DFT results

## the gas-phase dissociative electron attachment e⁻ + TiCl(OH)2 → TiCl(OH) + OH⁻
r²SCAN-D4//ωB97X-D3(BJ) results
remark: not checked against measurements
minimum energy thermochemically required for the reaction at 0 K: 3.47 eV

## gas-phase dissociative electron attachment e⁻ + Si(NH2)(NMe2)3 → Si(NH2)(NMe2)2 + NMe2⁻
PBE0-D3(BJ)//ωB97X-D3(BJ) results
remark: not checked against measurements
minimum energy thermochemically required for the reaction at 0 K: 3.60 eV